{"formula": "(101) surface of α-cristobalite SiO2 with a single-silanol density of 4.9 nm⁻²", "case": "N atom (in C4H12NOSi; bonded to 2 C and Si; accepting an H bond from O) of the adsorbed product of the step O-SiMe2(NMe2)* + N2O → O-SiMe(NMe2)(OMe)* + N2 (earlier: SiMe2(NMe2)2 binds at O-H and loses NMe2 as HNMe2), coverage 0.61 per nm²", "xc": "HSE06 ΔSCF on r²SCAN+rVV10 geometries", "remark": "not checked against measurements; the product may have lower forms", "N 1s core-level shift with respect to N bound to 2 C and Si in gaseous bis(dimethylamino)dimethylsilane [eV]": 1.03}
{"formula": "clean (111) surface of copper", "case": "reaction triazole → C2H2N3* + H* (by C-H scission; triazole = 1,2,4-triazole), 0.88 nm² cell", "xc": "RPBE//r²SCAN+rVV10", "remark": "not checked against measurements", "final-state energy with products adsorbed, relative to reactants at infinite separation [eV]": 0.54}
{"formula": "gaseous MoCl4(PMe3)", "case": "name: tetrachloro(trimethylphosphine)molybdenum", "xc": "ωB97X-D3(BJ)", "maximum Hirshfeld spin population ρs(Cl)": 0.14, "net spin population on the trimethylphosphane ligand from Hirshfeld partitioning": 0.04}
{"formula": "pseudomorphic double layer of silver on the (0001) surface of ruthenium", "xc": "GGA-PBEsol", "remark": "the added element's arrangement is assumed", "WF [eV]": 4.76}